Calculations on surface AlH(CH3)2 splitting into AlH(CH3) and CH3, all adsorbed, on Al/Rh-terminated RhAl(110) precovered with 7.9 CH3 per nm² (cell cross-section 1.01 nm^2) with optB88-vdW//rev-vdW-DF2 (remark: this method puts whole depositions too far uphill; the surface itself rearranges; the layer rearranges into a higher form than its reference, and a lower one may exist) yield a reaction energy E_rxn, non-interacting separate adsorbates of 0.53 eV.

Calculations on the band of the scissor of BH2 bonded to Si and Sn (one mode per cell) at the reacting site after the step BH3(g) → BH2* + H* (at the two atoms of one dimer (bare Si and bare Sn)) on clean, 2×1-reconstructed (001) face of silicon (supercell cross-section 2.4 nm²) with r2SCAN+rVV10 (remark: the product may have lower forms) yield a harm. freq. of 1063 cm-1 and a harmonic freq. (deuterated, H → D) of 789 cm-1.

Calculations on MoH2Cp2 adsorbed on Mo(110) precovered with 11.4 O per nm² (cell cross-section 1.75 nm^2) with r2SCAN+rVV10//rev-vdW-DF2 (remark: the same calculation in rev-vdW-DF2 missed its lab check on clean surfaces; an adsorbate's ring lies on the surface, and has nearly left its metal; an adsorbed state may be short-lived; it may split as it lands; the layer has a lower arrangement that the search missed) yield an adsorption energy difference from the bare surface (positive if weaker) of 2.34 eV.

With HSE06, we obtain for a nitrogen-on-boron antisite in zinc-blende BN (charge +1, spin 1/2, about C3v symmetry, nucleus: N with 3 N at 1.46 Å, part of the defect, 2.03 Å from the atom with the most spin) a p contribution to the site's PAW-sphere spin magnetisation of 0.231 electrons.